a β-Al0.25In0.25Ga1.5O3/β-(InxGa1−x)2O3 (x = 0.25) heterostructure, coherently strained to (010)-oriented β-Al0.25In0.25Ga1.5O3 was studied in a dielectric-dependent hybrid with spin–orbit coupling (remark: this method failed a lab check: barrier for holes), where its ΔE_v (β-Al0.25In0.25Ga1.5O3 relative to β-In0.5Ga1.5O3) equals -0.025 eV. a β-(InxGa1−x)2O3 (x = 0.125)/β-Ga2O3 heterostructure, coherently strained to (−201)-oriented β-In0.25Ga1.75O3 was studied in a dielectric-dependent hybrid with spin–orbit coupling (remark: this method failed a lab check: barrier for holes), where its ΔE_v (β-In0.25Ga1.75O3 relative to β-Ga2O3) equals 0.057 eV. Within a dielectric-dependent hybrid with spin–orbit coupling, KTa0.25Nb0.75O3/Ca0.5Pb0.5Zr0.5Sn0.5O3 on Ca0.5Pb0.5Zr0.5Sn0.5O3(001) is found to have a ΔE_v (KTa0.25Nb0.75O3 relative to Ca0.5Pb0.5Zr0.5Sn0.5O3) of -0.638 eV, a computed bandgap of KTa0.25Nb0.75O3 of 2.927 eV and a computed bandgap of Ca0.5Pb0.5Zr0.5Sn0.5O3 of 4.423 eV. Within HSE06 with spin–orbit coupling, a MgxZn1−xO (x = 0.3125)/MgxZn1−xO (x = 0.0625) heterostructure, coherently strained to (0001)-oriented ZnO (remark: this method failed a lab check: barrier for holes) is found to have a ΔE_v (Mg0.3125Zn0.6875O relative to Mg0.0625Zn0.9375O) of -0.195 eV.